First-principles data

According to DFT-PBE, monoclinic SbGa$_{3}$N$_{4}$ (Pm, monoclinic) (remark: doubtful) has a density of states within about 0.2 eV of the Fermi energy of 0.062 states/eV per atom.
According to DFT-PBE, rhombohedral Al$_{2}$Cu$_{5}$Pt (R$\bar{3}$m, rhombohedral) (pressure: 6 GPa) has a density of states within about 0.2 eV of the Fermi energy of 0.261 states/eV per atom.
At the DFT (LDA) level, hexagonal Ti$_{2}$SiGe (P$\bar{6}$m2, hexagonal) ((11$\bar{2}$0) in-plane biaxial strain of +2%) (remark: doubtful) shows a density of states within about 0.2 eV of the Fermi energy of 0.593 states/eV per atom.
According to DFT-PBEsol, WMoN2 (P3m1) (+2.4% uniaxial strain along [11-20]) has a density of states within about 0.2 eV of the Fermi energy of 0.347 states/eV per atom, an E$_{strained}$ − E$_{unstrained}$ of 9.170 meV per atom and a uniaxial stress (tension positive) of 12.17 GPa.
According to PW91, cubic NbCaO$_{3}$ (cell parameters taken from SrNbO$_{3}$) has a density of states within about 0.2 eV of the Fermi energy of 0.258 states/eV per atom.
According to DFT-PBE, monoclinic MoVTa$_{2}$P$_{4}$ (Pm, monoclinic) has a density of states within about 0.2 eV of the Fermi energy of 0.388 states/eV per atom.
At the DFT (LDA) level, CuInO3 (R3m) shows a density of states within about 0.2 eV of the Fermi energy of 0.369 states/eV per atom.
At the RPBE level, tetragonal CuNiRu (I4mm, tetragonal) (+1.5% [100] uniaxial strain) shows a density of states within about 0.2 eV of the Fermi energy of 1.308 states/eV per atom and a Fermi-surface average of v$_{F}$ of 2.702 10⁵ m/s.
At the LAK level, orthorhombic MoTiNbN$_{3}$ (Amm2, orthorhombic) shows a density of states within about 0.2 eV of the Fermi energy of 0.082 states/eV per atom.
At the WC level, La2CoNi (R3m) (at 2 GPa) shows a density of states within about 0.2 eV of the Fermi energy of 1.192 states/eV per atom.
According to DFT (r2SCAN), tetragonal TiHfN$_{2}$ (P4/mmm, tetragonal) ([100], [001] shear strain component = +3.6%) has a density of states within about 0.2 eV of the Fermi energy of 0.395 states/eV per atom, a Fermi-surface average of v$_{F}$ of 7.556 10⁵ m/s, an E$_{strained}$ − E$_{unstrained}$ of 6.144 meV per atom and a stress in shear of 5.329 GPa.
At the PW91 level, TaNbVN3 (P3m1) (+1.2% biaxial strain in the (0001) plane) (remark: doubtful) shows a density of states within about 0.2 eV of the Fermi energy of 0.132 states/eV per atom.
At the DFT-PBE level, Li2AuGe (F-43m) (at 4.5 GPa) shows a density of states within about 0.2 eV of the Fermi energy of 0.251 states/eV per atom, a Fermi-surface average of v$_{F}$ of 9.974 10⁵ m/s, a Drude ħω_p (rms average over x, y and z) of 6.852 eV and an orientation-averaged ρλ product of 10.81 10⁻¹⁶ Ω m².
At the optB88-vdW level, hexagonal WNbS$_{2}$Se$_{2}$ (P$\bar{6}$m2, hexagonal) shows a density of states within about 0.2 eV of the Fermi energy of 0.463 states/eV per atom.
At the vdW-DF-C09 level, trigonal Nb$_{2}$S$_{3}$Te (P3m1, trigonal) shows a density of states within about 0.2 eV of the Fermi energy of 0.972 states/eV per atom.
At the DFT (LDA) level, monoclinic TaVSi$_{4}$ (C2/m, monoclinic) (remark: doubtful: the average over energy may be far from the value at the Fermi level itself, and can even change the other way) shows a density of states within about 0.2 eV of the Fermi energy of 0.341 states/eV per atom.